Computed values

Task: estimate the SCAN result for VWS4 in P-6m2.
Answer: electronic DOS in a window of about ±0.2 eV centered on the Fermi energy 0.131 states/eV per atom, degree of spin polarisation around E_F -56.01 % and max. atomic spin moment m_s 0.907 μB

Task: estimate the LDA result for infinite-layer SrCuO2 in P4/mmm.
Answer: electronic DOS in a window of about ±0.2 eV centered on the Fermi energy 0.171 states/eV per atom and Fermi velocity averaged over the Fermi surface 6.935 10⁵ m/s

Q: What does PBEsol give for Mg2YSbO2 in I4/mmm (pressure: 4 GPa)?
A: The electronic DOS in a window of about ±0.2 eV centered on the Fermi energy is 0.025 states/eV per atom.

Q: What does PBEsol give for ZrTi5 in P-6m2 (pressure: 5 GPa)?
A: The electronic DOS in a window of about ±0.2 eV centered on the Fermi energy is 0.975 states/eV per atom.

Q: What does PBEsol give for ordered Ta0.5Nb0.5B in Amm2 ([100] axis strained by +3%, remaining dimensions unchanged)?
A: The electronic DOS in a window of about ±0.2 eV centered on the Fermi energy is 0.219 states/eV per atom, the strain energy per atom is 16.16 meV/atom and the stress along the uniaxial loading direction (positive for tension) is 15.56 GPa.

Task: estimate the PBE result for B2 NiAl (constrained to the NiMn lattice).
Answer: electronic DOS in a window of about ±0.2 eV centered on the Fermi energy 0.445 states/eV per atom, Fermi velocity averaged over the Fermi surface 7.031 10⁵ m/s and max. atomic spin moment m_s 0.000 μB

Q: What does SCAN give for ZrMoC2 in R-3m (constrained to the ZrNbC2 lattice)?
A: The electronic DOS in a window of about ±0.2 eV centered on the Fermi energy is 0.315 states/eV per atom and the Fermi velocity averaged over the Fermi surface is 5.019 10⁵ m/s.

Q: What does PBEsol give for Cu3Ni3In2Sb2 in Pmm2 (-3.6% biaxial strain in the (001) plane, other dimensions held) (remark: doubtful: the k-mesh, or the interpolation on it, may be too coarse)?
A: The electronic DOS in a window of about ±0.2 eV centered on the Fermi energy is 0.340 states/eV per atom.